Calculated properties

Compound	Symmetry	Case	Method	Remark	Result
tetragonal (P42/nmc) ZrO2 doped with 6.25 at.% Ti (cation basis)	-	epitaxially strained to the (001) plane of the polar phase at -2% biaxial strain, in its own lowest-energy orientation, single Zr30Ti2O64 SQS	r2SCAN+rVV10	-	average Bader charge per Ti atom 2.33 e; average Bader charge per Zr atom 2.69 e; average Bader charge per O atom -1.34 e
a 5-layer stack of BN in Ab Ca Ab Ba Ac stacking	-	sites lettered from the bottom, anions in capitals	rev-vdW-DF2	not checked against measurements	computed band gap Eg 4.16 eV
gaseous Bi(SiH3)	-	name: (silyl)bismuth	ωB97M-V//ωB97X-D3(BJ)	the singlet is spin-contaminated, so the true gap is probably about twice this	S–T gap E_singlet − E_triplet (without ZPVE) 0.24 eV
dissociative attachment of a free electron to HC3N (gas phase, products NCCC⁻ and H)	-	parent molecule: cyanoacetylene	r2SCAN-D4//ωB97X-D3(BJ)	not checked against measurements	reaction threshold energy from thermochemistry at 0 K 1.37 eV
SiH2(NEt2)2 adsorbed on amorphous HfO2 with 6.7 OH per nm²	-	molecular adsorption, coverage 0.42 nm⁻²	r2SCAN+rVV10	one small patch, and a learned potential made the glass	surface preparation energy (distortion to the adsorption geometry) 0.10 eV; adsorbate distortion energy 0.13 eV; interaction energy of adsorbate and substrate frozen in their adsorbed geometries -1.57 eV; non-local van der Waals contribution to the adsorption energy -0.81 eV
low quartz (SiO2)	-	yttrium at the silicon position, most stable geometry for each charge state	HSEsol	not checked against measurements	relaxation volume in charge state 0 20.8 Å3
aqueous-phase conversion of [Si(H2SiO4)(OH)3]⁻ to [SiO(H2SiO4)(OH)2]²⁻ with release of H⁺	-	ligand, in any protonation state: silicate	ωB97M-V/SMD//B3LYP-D4 with 12 explicit outer waters	this method missed its lab check; the method's mean absolute error on like measurements is 1.6 log units	acidity constant pK_a at 25 °C 12.0; standard reaction Gibbs energy at 25 °C 68.7 kJ mol⁻¹
La2Al2I	P63/mmc	r2SCAN structure	r2SCAN+SOC + Boltzmann transport with a constant mean free path	the same calculation in r2SCAN missed its lab check; without dispersion, so weakly bound layers or chains may lie too far apart; the mean Hall coefficient's sign depends on the scattering that is assumed; so anisotropic that a polycrystal's value can lie far from the mean	ordinary RH at 295 K (H ∥ a, low-field limit, negative if electron-like) 1.99 ×10⁻¹⁰ m³/C; low-field ordinary Hall coefficient RH at 295 K for B ∥ c -3.38 ×10⁻¹⁰ m³/C; ordinary RH at 295 K (low-field limit, directional average, negative if electron-like) 0.199 ×10⁻¹⁰ m³/C
wurtzite AlN with 12.5% Zn and 4.17% Mo on the cation sublattice	-	no applied stress, one SQS realization with cell contents Al40Zn6Mo2N48	PBEsol	not checked against measurements	a-axis lattice constant 3.148 angstrom; c lattice parameter 5.018 angstrom
gaseous SiHFBr2	-	name: dibromofluorosilane	ωB97M-V//ωB97X-D3(BJ)	-	cation energy change on optimisation from the neutral molecule's geometry -0.57 eV
[Ba(NH3)(OH)(H2O)5]+ in aqueous media	-	capped octahedral, singlet	B3LYP-D4/C-PCM with 12 explicit outer waters	-	average Ba–NH3 bond length 2.901 angstrom; average Ba–O distance to the hydroxo ligands 2.738 angstrom; mean Ba–O(aqua) distance 2.853 angstrom; number of H-bonds donated to outer-shell waters 9; nHB accepted from outer-shell waters 6
wurtzite GaN	-	interstitial nickel atom, charge +1, spin 1/2, about Cs symmetry, nucleus: Ga with 4 N at 1.93 to 1.95 Å, 3.84 Å from the atom with the most spin	DD-PBE0 on HSE06 geometries	the isotropic part lacks core polarization	A_iso(⁶⁹Ga) -13.2 MHz; axial hyperfine coupling constant b of ⁶⁹Ga (with A∥ = a + 2b) -0.52 MHz